{"formula": "a-SiO2 with a low mass density", "case": "reaction Si-O + HF → Si-F + H-O of one molecule with one Si-O bond, at one 1.61 Å bond picked for a low transition state, with the attacked Si bonded to 4 O, and the leaving O to 2 Si at an angle of 125° to the bond", "xc": "r2SCAN on r2SCAN+rVV10 geometries", "remark": "barely checked against measurements; the glass is a bond-switching model; probably about 0.2 eV too low, to judge by coupled cluster on molecules; the highest of 2 saddles", "transition-state energy (relative to the free gas and the empty glass) [eV]": 0.48, "activation barrier (from the molecule's lowest state beside the bond) [eV]": 0.66}
{"formula": "a-InGaZnO4 (cooling rate 3 K/ps)", "case": "Ga atom (bonded to 4 O; 2.40 Å from the defect) at interstitial H (charge -1; as a hydroxyl; nearest metals Ga at 2.4 Å, Zn at 2.6 Å, Ga at 2.6 Å, In at 2.7 Å and In at 2.9 Å)", "xc": "HSE06 on r2SCAN geometries", "remark": "such values missed their lab check; a learned potential made the glass; metals trap two of the electrons, and in HSE06 such forms are almost never as stable as charge +1; includes a lasting rearrangement of the glass", "quadrupole coupling C_Q of ⁷¹Ga [MHz]": -11.1}
{"formula": "transition state of nitrogen in-diffusion at the (0001) surface of ruthenium", "case": "the most weakly bound atom of an adsorbed layer of 10.5 N atoms/nm² (6 per cell), with the others left on the surface, between its most stable site up to 2.15 Å deep and that 2.15 to 4.3 Å deep", "xc": "rev-vdW-DF2", "height of N above the clean surface's top atoms [Å]": -2.81, "distance from N to the nearest Ru [Å]": 1.84, "distance from N to the nearest other N of the layer [Å]": 4.35, "Bader charge of N [e]": -0.92}
{"formula": "gas-phase reaction MoO2(acac)2 → MoO2(acac) + acac", "case": "acac: acetylacetonato", "xc": "a collision-limit estimate on r2SCAN-D4//PBE0-D3(BJ)", "remark": "not checked against measurements", "log10 of an upper bound on the high-pressure rate constant in s⁻¹ (200 °C)": -14.5, "log10 of an upper bound on the high-pressure rate constant in s⁻¹ (300 °C)": -8.3, "log10 of an upper bound on the high-pressure rate constant in s⁻¹ (400 °C)": -3.9}
{"formula": "H-covered 4H-SiC(0001)", "case": "reaction SiH2Cl2(g) + H* → SiH2Cl* + HCl(g) (exchange with a surface group; the two bonds swap partners) at a surface Si atom, 0.98 nm² cell", "xc": "rev-vdW-DF2//r2SCAN+rVV10", "remark": "not checked against measurements", "adsorption energy before reaction (negative if bound) [eV]": -0.20, "reaction energy (from the separated reactants to the separated products) [eV]": 1.04, "reaction energy (from the separated reactants to the adsorbed products, before desorption) [eV]": 0.83, "desorption energy of the gaseous product [eV]": 0.21}
{"formula": "the gas-phase dissociation SnHI2⁻ → SnHI⁻ + I", "xc": "ωB97M-V//ωB97X-D3(BJ)", "remark": "not checked against measurements", "dissociation energy at 0 K [eV]": 3.05}
{"formula": "SnCl(OH2)⁺ + Cl + 2e⁻ channel in electron ionization of gaseous SnCl2(OH2)", "xc": "ωB97M-V//ωB97X-D3(BJ)", "remark": "not checked against measurements", "thermochemical threshold energy at 0 K [eV]": 10.46}
{"formula": "gas-phase ion-pair formation e⁻ + GaH(NMe2)2 → Ga(NMe2)2⁺ + H⁻ + e⁻", "xc": "ωB97M-V//ωB97X-D3(BJ)", "remark": "not checked against measurements", "thermochemical threshold energy at 0 K [eV]": 8.94}
{"formula": "a Si dangling bond (backed by three N) near the interface of SiO2 on Si3N4", "case": "6.8 Å into the amorphous Si3N4 from interface 1", "xc": "HISS", "remark": "one site in one model; a nearby site is lower; a lower state of another sort isn't counted; the same calculation in HSE06 missed its lab check", "effective correlation energy U (charge 0) [eV]": -0.24}
{"formula": "reaction Pt(CH3)3(Cp)* + H* → Pt(CH3)3* + CpH* on Si-terminated PtSi(011) (axes b < a < c)", "xc": "harmonic transition-state theory on rev-vdW-DF2", "remark": "this method missed its lab check on barriers; the path may rise further; a much lower path may exist; only an estimate, as no saddle converged", "log10 of the forward rate constant in s⁻¹ (200 °C, per site at unit coverages)": 0.0, "log10 of the forward rate constant in s⁻¹ (300 °C, per site at unit coverages)": 2.0, "log10 of the forward rate constant in s⁻¹ (400 °C, per site at unit coverages)": 3.4, "log10 of the backward rate constant in s⁻¹ (300 °C, per site at unit coverages)": -16.7}
{"formula": "HBr* → Br* + H* on Si-terminated Mo3Si(110)", "xc": "optB88-vdW//rev-vdW-DF2", "remark": "the same calculation in rev-vdW-DF2 missed its lab check", "activation barrier from the adsorbed reactant [eV]": 0.03, "energy of the transition state relative to the gas-phase reactant [eV]": -0.35}
{"formula": "intermetallic SrHgPb", "sg": "P6_3mc, No. 186", "case": "r2SCAN structure", "xc": "PBEsol + Boltzmann transport with a constant mean free path", "remark": "the same calculation in r2SCAN missed its lab check", "ordinary weak-field Hall coefficient at 295 K (negative if electron-like) (field along a) [×10⁻¹⁰ m³/C]": -46.3, "ordinary weak-field Hall coefficient at 295 K (negative if electron-like) (field along c) [×10⁻¹⁰ m³/C]": -24.3, "ordinary weak-field Hall coefficient at 295 K (negative if electron-like) (averaged over directions) [×10⁻¹⁰ m³/C]": -38.9}
{"formula": "TiSi2(001) (Strukturbericht C54, clean surface)", "case": "C atom (bonded to H and 2 C; one of 2 alike) of intact adsorbed HfCp(NMe2)3, coverage 0.64 per nm²", "xc": "RPBE ΔSCF on r2SCAN+rVV10 geometries", "remark": "not checked against measurements; the thin slab distorts; the surface is metastable, as it has a lower form; partly dissociated, with a bond stretched by over 18%", "core-level C 1s binding-energy shift (relative to C bonded to H, 2 C and Hf in gaseous HfCp(NMe2)3, after adding the adsorbate-free surface's work function) [eV]": -1.96}
{"formula": "zincblende GeSi", "case": "N incorporated on the Ge sublattice, ordered model, neutral, 1 unpaired electron, N relaxed off the site, 1e20 defects/cm³", "xc": "r2SCAN + T-matrix and Boltzmann transport", "remark": "this method missed its lab check; leaves out scattering by the defect's spin or reorientation; the real, disordered material conducts heat much less well", "mean phonon-defect scattering rate from the force-constant change alone (0.5 THz) [ns⁻¹]": 0.025, "mean phonon-defect scattering rate from the force-constant change alone (1 THz) [ns⁻¹]": 0.46, "mean phonon-defect scattering rate from the force-constant change alone (1.5 THz) [ns⁻¹]": 3.3, "mean phonon-defect scattering rate from the force-constant change alone (2 THz) [ns⁻¹]": 21, "mean phonon-defect scattering rate from the force-constant change alone (3 THz) [ns⁻¹]": 66, "mean phonon-defect scattering rate from the force-constant change alone (4 THz) [ns⁻¹]": 96}
{"formula": "the gas-phase reaction BMe2Cl → BMeCl + Me", "xc": "a collision-limit estimate on ωB97M-V//PBE0-D3(BJ)", "remark": "not checked against measurements", "log10 of an upper bound on the high-pressure rate constant in s⁻¹ (200 °C)": -30.3, "log10 of an upper bound on the high-pressure rate constant in s⁻¹ (300 °C)": -21.7, "log10 of an upper bound on the high-pressure rate constant in s⁻¹ (400 °C)": -15.6}
{"formula": "loss of Cl⁻ from gaseous GeCl(NH2)⁻ to give Ge(NH2)", "xc": "ωB97M-V//ωB97X-D3(BJ)", "remark": "not checked against measurements", "dissociation energy at 0 K [eV]": 1.11}
{"formula": "rupture of the silicon-silicon dimer bond of Si(OH)-Si by the aqueous HF2⁻ anion in a model silicon cluster (a nine-atom cage taken from Si(100) and passivated with hydrogen)", "case": "3 further explicit waters, etchant at 1 mol/L, associative path", "xc": "PBE0-D3(BJ)/SMD//B3LYP-D4", "remark": "this method missed its lab check", "Gibbs energy barrier at 25 °C (largest rise from the reactants or any minimum reached first) [kJ/mol]": 55.8, "log10 of the Eyring rate per bond in s⁻¹ (25 °C, 1 mol/L of etchant)": 3.0}
{"formula": "the gas-phase dissociative electron attachment e⁻ + GaCl2(OH) → GaCl(OH) + Cl⁻", "xc": "B2GP-PLYP-D3(BJ)//ωB97X-D3(BJ)", "remark": "not checked against measurements", "thermochemical threshold energy at 0 K [eV]": 0.66}
{"formula": "H-covered GaN(0001)-2×2 with N adatoms", "case": "reaction GaCH3(g) → GaCH3* (adsorption of a growth species), 1.05 nm² cell", "xc": "rev-vdW-DF2//r2SCAN+rVV10", "remark": "not checked against measurements; a bond of the slab itself opens", "adsorption energy (negative if bound) [eV]": -2.09}
{"formula": "F-covered bixbyite In2O3(111) with 3.4 F atoms per nm²", "case": "reaction In* + 3 F* + 3 HCl(g) → In vacancy + InCl3(g) + 3 HF(g) at a top In atom (originally bonded to 3 O and 3 F), 1.78 nm² cell", "xc": "r2SCAN+rVV10", "remark": "this method missed its lab check on which materials etch", "overall reaction energy per atom removed [eV]": 4.80}
{"formula": "wurtzite-structure GaN containing 16.7 at.% calcium and 16.7 at.% zirconium relative to total cations", "case": "stress-free, one quasi-random Ga32Ca8Zr8N48 cell, uniform polarization reversal through the layered hexagonal structure", "xc": "r2SCAN+rVV10", "mean travel of the anions relative to the cations [Å]": 1.198, "effective charge of an anion over its travel [e]": -3.04}
{"formula": "TaN (tantalum nitride)", "sg": "P-6m2, No. 187", "case": "freestanding [10-10]-oriented nanowire, 0.99 nm in diameter,, 36 atoms per repeat, as Ta18N18", "xc": "r2SCAN", "remark": "magnetic here, unlike the bulk, perhaps spuriously", "largest atomic magnetic moment [μB]": 0.45, "lowest atomic magnetic moment (negative if opposed to the largest) [μB]": -0.23, "net sum of the atomic magnetic moments (per 36-atom cell) [μB]": 0.05}
{"formula": "elementary step Mo(PF3)6* → Mo(PF3)5* + PF3* over the Si termination of hexagonal MoSi2(10-11)", "xc": "harmonic transition-state theory on rev-vdW-DF2", "remark": "this method missed its lab check on barriers", "log10 of the forward rate constant in s⁻¹ (200 °C)": -0.7, "log10 of the forward rate constant in s⁻¹ (300 °C)": 1.7, "log10 of the forward rate constant in s⁻¹ (400 °C)": 3.5, "log10 of the backward rate constant in s⁻¹ (300 °C, per site at unit coverages)": -3.2, "log10 of the reaction probability per collision from the gas (300 °C)": -12.7}
{"formula": "gas-phase reaction MoOCl4 + HOSiH2OSiH2OH → Mo(OSiH2OSiH2OH)(OH)Cl4", "case": "second reactant: a molecular model of a pair of neighbouring silanols; surface modeled: silica", "xc": "ωB97X-D3(BJ)", "Hirshfeld charge on the Mo in the first reactant [e]": 0.82, "H-O distance (shorter reacting bond in the second reactant) [Å]": 0.96, "H-O Mayer bond order (shorter reacting bond in the second reactant)": 0.94, "H-O distance (longer reacting bond in the second reactant) [Å]": 0.97, "H-O Mayer bond order (longer reacting bond in the second reactant)": 0.93}
{"formula": "PF + H channel of gas-phase PHF dissociation", "xc": "r2SCAN-D4//ωB97X-D3(BJ)", "remark": "not checked against measurements", "bond dissociation energy at 0 K [eV]": 3.03}
{"formula": "H3PO4(aq) + Ga(OH)2(PH2)(H2O)(aq) → P(O)(OH)2(OGa(OH)2(H2O))(aq) + PH3(aq)", "case": "undissociated molecules at 1 mol/L in pure water, no explicit solvent", "xc": "ωB97M-V/SMD//B3LYP-D4", "remark": "checked against only a few measurements", "Gibbs energy of reaction at 25 °C [kJ/mol]": -54.9, "electronic energy of reaction [kJ/mol]": -61.0}
{"formula": "isolated system of one neutral sodium atom and one neutral lanthanum atom", "case": "lowest electronic state found, spin-unrestricted", "xc": "scalar-relativistic r2SCAN", "net number of unpaired spins (0.5 Å apart)": 2, "net number of unpaired spins (0.6 Å apart)": 2, "net number of unpaired spins (0.7 Å apart)": 2, "net number of unpaired spins (0.8 Å apart)": 4, "net number of unpaired spins (0.9 Å apart)": 4, "net number of unpaired spins (1 Å apart)": 4}
{"formula": "bare (111) face of copper", "case": "reaction Hf(NO3)4 → HfN4O12* (with its ring open) at a full inhibitor layer of acetic acid (bound by AcOH → C2H3O2* + ½ H2; 6.7 per nm²), 1.48 nm² cell, gas at 10 Pa", "xc": "transition-state theory on rev-vdW-DF2//r2SCAN+rVV10", "remark": "not checked against measurements; an unconfirmed saddle; the inhibitors move aside, over an unknown barrier; the product can fall back, so it assumes a further step that takes 1 s; with estimated vibrations", "log10 of the net rate per site in s⁻¹, ignoring competing reactions (150 °C)": -9.4, "log10 of the net rate per site in s⁻¹, ignoring competing reactions (250 °C)": -8.1, "log10 of the net rate per site in s⁻¹, ignoring competing reactions (350 °C)": -8.8}
{"formula": "gas-phase dissociation CH3CCl3⁺ (in loosely held pieces) → CCl3 + CH3⁺", "case": "parent molecule: 1,1,1-trichloroethane", "xc": "ωB97M-V//ωB97X-D3(BJ)", "remark": "not checked against measurements", "dissociation energy at 0 K [eV]": 2.85}
{"formula": "reaction IrO(Cp)* → Ir(Cp)* + O* on Ir(211)", "xc": "RPBE//rev-vdW-DF2", "activation barrier from the adsorbed reactant [eV]": 0.40}
{"formula": "the reaction SiI3OC(CH3)(CHC(CH3)(O))* → SiI2OC(CH3)(CHC(CH3)(O))* + I* on Si-terminated IrSi(011) (axes b < a < c)", "xc": "optB88-vdW//rev-vdW-DF2", "remark": "the same calculation in rev-vdW-DF2 missed its lab check; a lower, chelated state may have been missed; the barrier may be too low, as DFT didn't follow the whole path", "activation barrier from the adsorbed reactant [eV]": 0.29}
{"formula": "the aqueous oxidation of the Si-As bond of Si(OH)3-AsH2 (a cluster model of arsenic-doped silicon) by H2O2", "case": "3 further explicit waters, etchant at 1 mol/L, multistep oxidation", "xc": "r2SCAN-D4/SMD//B3LYP-D4", "remark": "this method missed its lab check", "Gibbs energy barrier at 25 °C (largest rise from the reactants or any minimum reached first) [kJ/mol]": 57.4, "log10 of the Eyring rate per bond in s⁻¹ (25 °C, 1 mol/L of etchant)": 2.7}